Calculated properties

| Formula | System | Theory | Remark | Result |
|---|---|---|---|---|
| In2O3(111) (bixbyite, hydroxylated, bridging OH: 3.4 nm⁻²) | Si atom (in C4H13N2Si; bonded to H and 2 N, and to O of the surface) of the adsorbed product of the step O-H* + SiH(NMe2)3 → O-SiH(NMe2)2* + HNMe2, coverage 0.56 per nm² | HSE06 ΔSCF on r2SCAN+rVV10 geometries | its lab check passed, but had no case like this; the product may have lower forms | Si 2p3/2 binding energy (referenced to the vacuum level of the adsorbate-free surface, calibrated to one measured line) 105.74 eV |
| TMS-silylated amorphous SiO2 with 2.1 O-SiMe3 and 2.1 OH per nm² | surface Si atom (bonded to O and 2 C, and to O of the adsorbate; 1.9 Å below the adsorbate-free surface's top heavy atom) beside reacted benzaldehyde (turned into C8H9O (with CH3 from the slab, on Si)), coverage 0.69 per nm² | r2SCAN ΔSCF on r2SCAN+rVV10 geometries | its lab check passed, but had no case like this; one small patch, and a learned potential made the glass; the surface is metastable, as it has a lower form; other products may be lower | Si 2p3/2 binding energy (referenced to the vacuum level of the adsorbate-free surface, calibrated to one measured line) 106.48 eV; Si 2p3/2 binding energy shift relative to the substrate peak -1.91 eV; initial-state component of the Si 2p3/2 binding energy shift with respect to the substrate line -1.61 eV; relaxation contribution to the Si 2p3/2 chemical shift with respect to the substrate peak -0.30 eV |
| adsorbate-free β-Si3N4(0001) | Si atom (in C6H18N3Si; bonded to H and 3 N, and to N of the surface) of reacted SiH(NMe2)3 (split into C6H18N3Si (on N and Si) and H (on N)), coverage 0.67 per nm² | r2SCAN ΔSCF on r2SCAN+rVV10 geometries | its lab check passed, but had no case like this; the surface is metastable, as it has a lower form; other products may be lower | Si 2p3/2 binding energy (referenced to the vacuum level of the adsorbate-free surface, calibrated to one measured line) 107.41 eV; Si 2p3/2 binding energy shift relative to the substrate peak 0.60 eV; initial-state component of the Si 2p3/2 binding energy shift with respect to the substrate line 0.62 eV; relaxation contribution to the Si 2p3/2 chemical shift with respect to the substrate peak -0.02 eV |
| clean NiSi(010) surface (indexed in Pnma with b as the shortest axis) | surface Si atom (bonded to 4 Ni and Si, and to Al of the adsorbate; 0.1 Å above the adsorbate-free surface's top heavy atom) beside intact adsorbed AlHMe2, coverage 0.89 per nm² | RPBE ΔSCF on r2SCAN+rVV10 geometries | its lab check passed, but had no case like this; the thin slab distorts; the surface is metastable, as it has a lower form; partly dissociated, with a bond stretched by over 18%; at best metastable, as a reacted form is lower | Si 2p3/2 binding energy (referenced to the Fermi level, calibrated to one measured line) 98.86 eV; Si 2p3/2 binding energy shift relative to the substrate peak -0.82 eV |
| OH/H-terminated Si(100)-(2×1) (one of each per dimer, all OH on the same side of the dimer row) | surface Si atom (bonded to O and 2 Si, and to Cl of the adsorbate; 1.5 Å below the adsorbate-free surface's top heavy atom) beside reacted PCl3 (split into Cl2P (on Si) and Cl (on Si)), coverage 0.85 per nm² | PBEsol ΔSCF on r2SCAN+rVV10 geometries | its lab check passed, but had no case like this; the surface is metastable, as it has a lower form; other products may be lower | Si 2p3/2 binding energy (referenced to the vacuum level of the adsorbate-free surface, calibrated to one measured line) 105.36 eV; Si 2p3/2 binding energy shift relative to the substrate peak 1.65 eV |
| bare C54-TiSi2(001) | surface Si atom (bonded to Si and 4 Ti, and to B of the adsorbate; 0.2 Å below the adsorbate-free surface's top heavy atom) beside intact adsorbed BMe3, coverage 0.64 per nm² | r2SCAN ΔSCF on r2SCAN+rVV10 geometries | its lab check passed, but had no case like this; the thin slab distorts; the surface is metastable, as it has a lower form; a bond of the surface opens | Si 2p3/2 binding energy (referenced to the Fermi level, calibrated to one measured line) 98.81 eV; Si 2p3/2 binding energy shift relative to the substrate peak -0.17 eV; initial-state component of the Si 2p3/2 binding energy shift with respect to the substrate line -0.12 eV; relaxation contribution to the Si 2p3/2 chemical shift with respect to the substrate peak -0.05 eV |
| (2×1)-reconstructed Si0.5Ge0.5(100) with each dimer atom capped by a single Cl | surface Si atom (bonded to Si and 2 Ge, and to In of the adsorbate; 1.9 Å below the adsorbate-free surface's top heavy atom) beside reacted InMe3 (split into CH3ClIn (with Cl from the slab, on Si) and C2H6 (with no bond to the surface)), coverage 0.82 per nm² | PBEsol ΔSCF on r2SCAN+rVV10 geometries | its lab check passed, but had no case like this; one random arrangement of the alloy; other products may be lower | Si 2p3/2 binding energy (referenced to the vacuum level of the adsorbate-free surface, calibrated to one measured line) 105.20 eV; Si 2p3/2 binding energy shift relative to the substrate peak -0.16 eV |
| bare 4H-SiC(11-20) | surface Si atom (bonded to H and 3 C; level with the adsorbate-free surface's top heavy atom) beside reacted PH3 (split into PH2 (on C) and H (on Si)), coverage 0.93 per nm² | PBEsol ΔSCF on r2SCAN+rVV10 geometries | its lab check passed, but had no case like this; other products may be lower | Si 2p3/2 binding energy (referenced to the vacuum level of the adsorbate-free surface, calibrated to one measured line) 105.40 eV; Si 2p3/2 binding energy shift relative to the substrate peak -0.16 eV |
| adsorbate-free Co(0001) | Si atom (bonded to 3 Co of the surface) of reacted SiI4 (split into Si (on Co) and 4 × I (on Co)), coverage 1.19 per nm² | r2SCAN ΔSCF on r2SCAN+rVV10 geometries | its lab check passed, but had no case like this; other products may be lower | Si 2p3/2 binding energy (referenced to the Fermi level, calibrated to one measured line) 98.91 eV |
| bare cubic TaN(100), distorted | Si atom (in SiH; bonded to H, and to N and 2 Ta of the surface) of reacted SiH3 (split into SiH (on N and Ta) and 2 × H (on Ta)), coverage 0.65 per nm² | r2SCAN ΔSCF on r2SCAN+rVV10 geometries | its lab check passed, but had no case like this; the thin slab distorts; the surface is metastable, as it has a lower form; the slab is probably too thin, so it may be 0.4 eV off; other products may be lower | Si 2p3/2 binding energy (referenced to the Fermi level, calibrated to one measured line) 99.65 eV |